Simulation summary

amorphous phase of In-Ga-Zn-O with 3:2:1 cation stoichiometry, O atom (bonded to 1 In, 1 Ga and 1 Zn; 3.45 Å from the defect) at interstitial H (charge -1; as a hydroxyl; nearest metals Ga at 2.6 Å, In at 2.7 Å, In at 2.8 Å, In at 3.0 Å and In at 3.4 Å)
functional: LAK on r2SCAN geometries
remark: such values missed their lab check; a learned potential made the glass; it may ionize in a larger cell; metals trap two of the electrons, and in HSE06 such forms are almost never as stable as charge +1
quadrupole coupling C_Q of ¹⁷O: -5.34 MHz

amorphous In-Ga-Zn oxide (In:Ga:Zn = 2:1:1), O atom (bonded to 1 In, 1 Ga and 2 Zn; 3.30 Å from the defect) at an O vacancy (charge 0; the missing O was bonded to 3 In and 1 Zn; nearest metals Zn at 1.5 Å, In at 2.1 Å, In at 2.1 Å, In at 2.6 Å and In at 3.5 Å)
functional: r2SCAN
remark: such values missed their lab check; a learned potential made the glass; it may ionize in a larger cell
quadrupole coupling C_Q of ¹⁷O: 2.90 MHz
field-gradient asymmetry η: 0.78

amorphous In-Ga-Zn oxide (In:Ga:Zn = 2:1:3), O atom (bonded to 3 In and 1 Zn; 3.33 Å from the defect) at an O vacancy holding one H (charge +1; as H on metal; the missing O was bonded to 1 Ga and 2 Zn; nearest metals Ga at 1.8 Å, Zn at 1.9 Å, Zn at 2.1 Å, Zn at 2.9 Å and Ga at 3.3 Å)
functional: r2SCAN
remark: such values missed their lab check; a learned potential made the glass
quadrupole coupling C_Q of ¹⁷O: 3.38 MHz
field-gradient asymmetry η: 0.73

amorphous phase of In-Ga-Zn-O with 1:3:6 cation stoichiometry, O atom (bonded to 1 In, 1 Ga and 1 Zn at 1.84 to 2.16 Å), quenched structure 7, no defects
functional: LAK on r2SCAN geometries
remark: such values missed their lab check; a learned potential made the glass
quadrupole coupling C_Q of ¹⁷O: 4.76 MHz

amorphous phase of In-Ga-Zn-O with 1:4:1 cation stoichiometry, O atom (bonded to 1 In, 2 Ga and 1 Zn; 3.30 Å from the defect) at an O vacancy with one H 3.1 Å away (charge -1; as H on metal; the missing O was bonded to 3 Ga; the metals nearest to the vacant site are Ga at 1.6 Å, Ga at 2.3 Å, Ga at 2.6 Å, Ga at 3.0 Å and Zn at 3.2 Å)
functional: HSE06 on r2SCAN geometries
remark: such values missed their lab check; a learned potential made the glass; it may ionize in a larger cell; metals trap two of the electrons, and in HSE06 such forms are almost never as stable as charge +1; includes a lasting rearrangement of the glass
quadrupole coupling C_Q of ¹⁷O: 1.51 MHz

a-In-Zn-O (cation ratio In:Zn = 1:5), O atom (bonded to 1 In and 3 Zn at 1.97 to 2.14 Å), quenched structure 4, no defects
functional: LAK on r2SCAN geometries
remark: such values missed their lab check; a learned potential made the glass
quadrupole coupling C_Q of ¹⁷O: 3.70 MHz

a-Ga-Zn-O (cation ratio Ga:Zn = 1:1), O atom (bonded to 2 Ga and 2 Zn; 3.71 Å from the defect) at interstitial H (charge -1; as H on metal; nearest metals Ga at 1.6 Å, Zn at 2.2 Å, Ga at 2.5 Å, Zn at 2.9 Å and Zn at 3.0 Å)
functional: r2SCAN
remark: such values missed their lab check; a learned potential made the glass; usually not the lowest form at this charge
quadrupole coupling C_Q of ¹⁷O: 3.47 MHz
field-gradient asymmetry η: 0.82

amorphous phase of In-Ga-Zn-O with 10:1:1 cation stoichiometry, O atom (bonded to 2 In, 1 Ga and 1 Zn at 1.91 to 2.16 Å), quenched structure 5, no defects
functional: r2SCAN with semicore states
remark: such values missed their lab check; a learned potential made the glass
quadrupole coupling C_Q of ¹⁷O: 3.61 MHz

a-Ga-Zn-O (cation ratio Ga:Zn = 5:1), O atom (bonded to 3 Ga at 1.87 to 2.04 Å), quenched structure 5, no defects
functional: LAK on r2SCAN geometries
remark: such values missed their lab check; a learned potential made the glass
quadrupole coupling C_Q of ¹⁷O: 4.56 MHz

amorphous Ga-Zn oxide (Ga:Zn = 1:2), O atom (bonded to 2 Ga and 1 Zn; 3.29 Å from the defect) at interstitial H (charge +1; as a hydroxyl; nearest metals Ga at 2.5 Å, Zn at 2.5 Å, Zn at 2.8 Å, Ga at 3.0 Å and Zn at 3.3 Å)
functional: HSE06 on r2SCAN geometries
remark: such values missed their lab check; a learned potential made the glass; includes a lasting rearrangement of the glass
quadrupole coupling C_Q of ¹⁷O: 5.20 MHz

a-In-Ga-O (cation ratio In:Ga = 1:2), O atom (bonded to 1 In and 3 Ga at 1.86 to 2.45 Å), quenched structure 5, no defects
functional: r2SCAN with semicore states
remark: such values missed their lab check; a learned potential made the glass; the sign means little, as η is near 1
quadrupole coupling C_Q of ¹⁷O: -2.59 MHz

a-In-Zn-O (cation ratio In:Zn = 2:1), O atom (bonded to 3 In; 2.47 Å from the defect) at an O vacancy holding one H (charge -1; as H on metal; the missing O was bonded to 4 In; nearest metals In at 1.7 Å, In at 2.4 Å, In at 2.5 Å, In at 2.5 Å and Zn at 2.8 Å)
functional: LAK on r2SCAN geometries
remark: such values missed their lab check; a learned potential made the glass; it may ionize in a larger cell; metals trap two of the electrons, and in HSE06 such forms are almost never as stable as charge +1; includes a lasting rearrangement of the glass
quadrupole coupling C_Q of ¹⁷O: 4.41 MHz